First-principles data

## h-BN [P6_3/mmc], pair made of a Si-for-B substitution and a vacancy on the B sublattice (Si(B)–V(B)), at the measured lattice, charge -3, spin 1/2, about C1 symmetry, nucleus: B with 3 N at 1.42 to 1.47 Å, 3.23 Å from the atom with the most spin
DFT-HSE06 results
remark: in a test radical the isotropic part was over 25% off the all-electron value
¹¹B Fermi contact term A_iso: -0.81 MHz
¹¹B anisotropic hyperfine constant b (A∥ = a + 2b): 1.02 MHz